Computed values

CCSD(T)//ωB97X-D3(BJ) gives gaseous IrOBr4 (name: tetrabromooxoiridium) (remark: not checked against measurements) an AIE (cation rearranges) of 9.15 eV, an electron affinity at the fixed neutral geometry of 3.74 eV and an AEA of 4.39 eV.